Calculated properties

compound  symmetry  case  method  result
Bi2CdF12  P-1, no. 2  -  r²SCAN+rVV10  mean Bader charge on bismuth atoms 3.01 e; mean Bader charge on cadmium atoms 1.58 e; mean Bader charge on fluorine atoms -0.63 e
K2Ca2OsO6  C2/m  -  r²SCAN  hole effective mass along a 2.7 m₀; hole effective mass along b 15 m₀
La2Zn3Al  Imm2, no. 44  -  r²SCAN  worst-axis ρ0λ 18.7 ×10⁻¹⁶ Ω m²; spin polarization P of the electric current 15 %
LaAuGaAl2  Imm2  -  r²SCAN  real part of the dielectric constant at a wavelength of 633 nm -4.7; imaginary part of the dielectric constant at a wavelength of 633 nm 25
SrSc4Zn5  P4/mmm, no. 123  -  r²SCAN  hyperbolic spectral bandwidth Δ(ħω) 0.00 eV; avg. Im ε_inter for λ from 800 to 2500 nm 24
FeNi4Zn5  P4/mmm, no. 123  -  r²SCAN  shortest Ni–Zn distance 2.48 Å; shortest Fe–Zn distance 2.62 Å
InGaSn3  P21/m, no. 11  -  r²SCAN  electronic DOS at the Fermi energy 0.44 per eV per atom
K2C2O4·H2O  C2/c, no. 15  -  r²SCAN + SOC  magnitude of the valence-band spin splitting 0.00 meV; spin-splitting coefficient αVB 0.00 eV Å; conduction-band spin splitting 0.00 meV; CB spin-splitting coefficient α 0.00 eV Å
La3Cu4Si4  Immm, no. 71  -  r²SCAN  real part of the dielectric constant at a wavelength of 633 nm 4.2; imaginary part of the dielectric constant at a wavelength of 633 nm 14
Ni2ZnGa2  P-3m1, no. 164  -  r²SCAN  electronic DOS at the Fermi energy 0.36 per eV per atom
YScGa  P-62m, no. 189  -  r²SCAN  4d orbital population per Y atom (occupied states) 2.0; mean energy of the filled yttrium 4d states measured from the Fermi level -1.36 eV; 3d orbital population per Sc atom (occupied states) 1.7; mean energy of the filled scandium 3d states measured from the Fermi level -1.07 eV; 4s orbital population per Ga atom (occupied states) 1.2; mean energy of the filled gallium 4s states measured from the Fermi level -6.11 eV
LaMg5Ru2  P42/ncm, no. 138  Ru-99 Moessbauer spectrometry  r²SCAN  Ru isomer shift relative to Ru metal -0.38 mm/s; signed quadrupole coupling constant (QCC) of Ru 0.88 mm/s; Vzz(Ru) 11.4 ×10²¹ V/m²; asymmetry parameter η of the Ru EFG tensor 0.72
La6As3P2S  C2/m, no. 12  -  r²SCAN+rVV10  C46 -9.4 GPa
Tl6CdI2Br6  Fm-3m, no. 225  -  r²SCAN+rVV10  mean Bader charge on thallium atoms 0.65 e; mean Bader charge on cadmium atoms 1.10 e; mean Bader charge on iodine atoms -0.54 e; mean Bader charge on bromine atoms -0.65 e
κ-Hf9Mo4B  -  -  r²SCAN  R(450 nm) 56 %; R(550 nm) 57 %; R(633 nm) 56 %; R(650 nm) 56 %
ScRhCuZn  F-43m, no. 216  -  r²SCAN  3d orbital population per Sc atom (occupied states) 2.0; mean energy of the filled scandium 3d states measured from the Fermi level -2.56 eV; 4d orbital population per Rh atom (occupied states) 8.6; mean energy of the filled rhodium 4d states measured from the Fermi level -2.53 eV; 3d orbital population per Cu atom (occupied states) 9.7; mean energy of the filled copper 3d states measured from the Fermi level -3.46 eV